Calculated properties

Crystal, Symmetry, Theory, Remark, Softest optical mode frequency at q = 0 (negative if unstable) [cm⁻¹]
Ir6NiGa5, No. 71, GGA-PBEsol, -, 74.32
HgB2C8N8, P-3m1, MACE-MPA-0+D3(BJ) (machine-learned potential), -, -65.84
Ca4Pd2N, I4/mmm, PET-OMat-S (machine-learned potential), -, 59.41
Ti5GeSb2, No. 140, GGA-PBEsol, -, 73.70
RuNi2Cu, No. 160, GGA-PBEsol, -, 94.90
In3Al2AsSb4, C2, PET-OMAD-S+D3(BJ) (machine-learned potential), -, 48.61
Mg2In7, P-31m, PET-OMat-S (machine-learned potential), -, 39.72
In2Ga2BAs5, No. 8, MACE-MPA-0 (machine-learned potential), -, 49.16
Mg3Sc4Ru, No. 123, PET-OMat-S (machine-learned potential), -, 66.52
Zr3Pt2AuAl3, No. 189, PET-MAD-S 1.6 (machine-learned potential), doubtful: it relaxed to a cell whose proportions differ from the given one's by over 8%, 91.39
Cs2FeF6, No. 164, GGA-PBEsol, -, -211.8
Mo3GeSi5, No. 44, PET-OMAD-S (machine-learned potential), -, 162.3
Y5PtAu4, No. 123, MACE-MPA-0 (machine-learned potential), -, 29.86
Mg3Sc4Cu, No. 123, MACE-MPA-0 (machine-learned potential), -, 63.33
MoPt6Ni5, No. 71, GGA-PBEsol, -, 84.09
Pb2CdS2Se, P1, MACE-MPA-0 (machine-learned potential), -, 34.21